Formula, Symmetry, Method, Remark, Top optical phonon [cm-1]
VNi₂Te₆, C2/m, rVV10, without LO-TO splitting, 218
Au2GeTe3, Imm2, PET-OMat-S (machine-learned potential), without LO-TO splitting, 187
MnAg₂, Pnma, MACE-MPA-0 (machine-learned potential), without LO-TO splitting, 179
Mo3Co2Ni, P-6m2, PET-OMat-S (machine-learned potential), without LO-TO splitting, 238
Ni₃In₂Sn₃, R3̄m, HISS, without LO-TO splitting, 275
CrRu2, C2/m, PET-OMat-S (machine-learned potential), without LO-TO splitting, 256
Li2CdSn, F-43m, SevenNet-0 (machine-learned potential), without LO-TO splitting, 241
Ba₂IrRuIn₄, Amm2, PET-OMat-S (machine-learned potential), without LO-TO splitting, 159
Ni4AuSn5, P4/mmm, MACE-MPA-0 (machine-learned potential), without LO-TO splitting, 165
Al6SbAs5, R3, MACE-MPA-0 (machine-learned potential), without LO-TO splitting, 325
Cs₃SO₄Cl, P4̄3m, SevenNet-l3i5 (machine-learned potential), without LO-TO splitting, 997
MgPd5Sn, P4/mmm, rVV10, without LO-TO splitting, 232